With rev-vdW-DF2, we obtain for an ordered monolayer of the phosphonic acid C10H6F17O3P (R-PO(OH)2 → RPO3* + H2, R = 1H,1H,2H,2H-perfluorodecyl) on clean Al(111) single-crystal surface (1-molecule cell, 3.63 molecules/nm²) a total number of gauche linkages in the tails of 0 per cell, an average number of molecule–surface bonds of 3 per molecule and a mean O_ads–Al_surf bond length of 1.86 angstrom.